1. HfZrMo2N4 [Cm]: PBEsol volume 10.6 Å^3/atom
2. MgPd<sub>3</sub> intermetallic [Cmmm], [001] axis strained uniaxially by -3.6%: LDA (remark: doubtful: the average over energy may be far from the value at the Fermi level itself, and can even change the other way) mean density of states in a window of roughly ±0.2 eV centred on E<sub>F</sub> 0.750 states/eV per atom, mean Fermi speed 4.026 10⁵ m/s